Compound; Space group; Theory; Result
ScH2Br; #166; r2SCAN+rVV10; "Sc–H nearest-neighbor distance 2.02 Å; Sc–Br nearest-neighbor distance 2.74 Å"
TlInP2S6; #2; r2SCAN+rVV10; "P–S nearest-neighbor distance 1.97 Å; In–S nearest-neighbor distance 2.58 Å; Tl–S nearest-neighbor distance 3.14 Å"
Ba2RuIrGe2; #115; r2SCAN+rVV10; "Ir–Ge nearest-neighbor distance 2.48 Å; Ru–Ge nearest-neighbor distance 2.48 Å; Ba–Ge nearest-neighbor distance 3.33 Å"
Ta3SIBr6; P3m1; r2SCAN+rVV10; "Ta–S nearest-neighbor distance 2.40 Å; Ta–Br nearest-neighbor distance 2.54 Å; Ta–I nearest-neighbor distance 2.96 Å"
1T-HfS2; P-3m1; r2SCAN+rVV10; Hf–S nearest-neighbor distance 2.54 Å
BiSnSe; R3m; r2SCAN+rVV10; "Sn–Se nearest-neighbor distance 2.81 Å; Bi–Bi nearest-neighbor distance 3.01 Å"
wurtzite MgSe; #186; r2SCAN+rVV10; Mg–Se nearest-neighbor distance 2.57 Å
Ca3ZnO4; #123; r2SCAN; "Zn–O nearest-neighbor distance 2.15 Å; Ca–O nearest-neighbor distance 2.19 Å"
claudetite II (As2O3); P21/c; r2SCAN+rVV10; As–O nearest-neighbor distance 1.78 Å
C20H10BF2N3S4; #2; r2SCAN+rVV10; "C–H nearest-neighbor distance 1.08 Å; C–N nearest-neighbor distance 1.32 Å; B–F nearest-neighbor distance 1.37 Å; C–C nearest-neighbor distance 1.37 Å; C–S nearest-neighbor distance 1.72 Å"
Pr2(HPO3)3·H2O; P21/c; r2SCAN; "H–O nearest-neighbor distance 0.98 Å; H–P nearest-neighbor distance 1.40 Å; P–O nearest-neighbor distance 1.50 Å; Pr–O nearest-neighbor distance 2.35 Å"
VMo2O6; P42/mnm; r2SCAN+U; "V–O nearest-neighbor distance 1.90 Å; Mo–O nearest-neighbor distance 1.98 Å"
Sr2P; #164; r2SCAN+rVV10; Sr–P nearest-neighbor distance 3.00 Å
hexagonal NiTe; -; r2SCAN; "Ni–Ni nearest-neighbor distance 2.66 Å; Ni–Te nearest-neighbor distance 2.67 Å"
Ce2CrN3; #71; r2SCAN; "Cr–N nearest-neighbor distance 1.92 Å; Ce–N nearest-neighbor distance 2.34 Å"
cubic BaTiO3; #221; r2SCAN; "Ti–O nearest-neighbor distance 2.00 Å; Ba–O nearest-neighbor distance 2.82 Å"
HoP; #225; r2SCAN; Ho–P nearest-neighbor distance 2.82 Å
PbLa2Br2; P-3m1; r2SCAN+rVV10; "La–Br nearest-neighbor distance 3.11 Å; Pb–La nearest-neighbor distance 3.23 Å"
ZrTaC2; #166; r2SCAN; "Ta–C nearest-neighbor distance 2.25 Å; Zr–C nearest-neighbor distance 2.33 Å"
SnGeTe2; Pm; r2SCAN+rVV10; "Ge–Te nearest-neighbor distance 2.81 Å; Sn–Te nearest-neighbor distance 3.03 Å"
Sn2SbTe; #160; r2SCAN+rVV10; "Sn–Sb nearest-neighbor distance 2.93 Å; Sn–Te nearest-neighbor distance 3.00 Å"
NiPdTe2; Immm; r2SCAN+rVV10; "Ni–Te nearest-neighbor distance 2.54 Å; Pd–Te nearest-neighbor distance 2.67 Å"
Ca3NiMnO6; R-3c; r2SCAN+U; "Mn–O nearest-neighbor distance 1.90 Å; Ni–O nearest-neighbor distance 2.13 Å; Ca–O nearest-neighbor distance 2.35 Å"
SrSnF4; #129; r2SCAN+rVV10; "Sn–F nearest-neighbor distance 2.06 Å; Sr–F nearest-neighbor distance 2.46 Å"